Calculated properties

[DFT-HSE06] Sr2ZnSe2F2 (P-4m2, no. 115), on the lattice of Sr2ZnTe2F2: lowest Γ-point phonon frequency excluding acoustic modes (imaginary reported as negative) = 38.42 cm-1
[LDA+U] AuCuF6 (R-3): calculated VBM–CBM gap = 0.24 eV
[DFT (LDA)] alpha-germanium(II) telluride (R3m, no. 160), +0.5% uniaxial strain along [1-100] (remark: without LO-TO splitting): highest optical phonon frequency at Γ = 134 cm-1; vs measured: unstrained GeTe (rhombohedral, R3m): highest zone-centre phonon 122 cm⁻¹ (A1 mode, Raman)
[DFT-HSE06] CsLaIn2Br6 (R3): unit-cell edge length a = 8.392 Å, length of lattice vector c = 21.92 Å, mass density = 3.655 g/cm^3, average distance from each atom to its closest neighbor = 3.080 Å
[DFT-HSE06] CuAuZnGeS4 (I-4, no. 82): calculated lowest direct bandgap = 1.546 eV
[r²SCAN+D3(BJ)] ordered Sr0.5Ca0.5Br2 (P2/m, no. 10): V/N = 34.6 Å³/atom
[DFT-PBEsol] LaYO3 (P-6m2): V/N = 20.2 Å³/atom
[r²SCAN+D3(BJ)] Ge2AsPSe2 (P-1, no. 2): V/N = 24.2 Å³/atom